Sr₃Pd₂Sn₃ (010) surface in C2/m, d_slab = 4.7 Å
functional: HSE
electron work function: 3.0 eV

Sc₄IrNi₂ (0001) surface in R3̄m, d_slab = 14.4 Å
functional: mBEEF
electron work function: 2.7 eV